First-principles data

Q: What does GGA-PBEsol give for Ra2ZrTiO6 (Fm-3m, cubic) (remark: doubtful: the cell and its end members may not have kept one structure)?
A: The energy of mixing ΔE_mix (reference states: RaTiO3 and RaZrO3, both in space group Pm-3m) is -5.077 meV atom⁻¹.